Computed values

PBE0-D3(BJ) predicts that the gas-phase reaction ZnH(OtBu) → Zn + tBuOH (remark: not checked against measurements) has a reaction enthalpy at 298 K of 23.8 kJ/mol and a reaction entropy at 298 K and 1 bar of 110 J/(mol K).